H interstitial in low-density amorphous InGaZnO4 (5.24 g/cm³), independent structural model 8 with 168 atoms | HSE06 (remark: a learned potential made the glass; the activation energy is too high, to judge by measurements) | long-range Em from the lowest-energy site in the +1 charge state: 1.61 eV